First-principles data

ScAu2NiB in P4/mmm | vdW-DF3-opt2 | average volume per atom 15.1 Å3/atom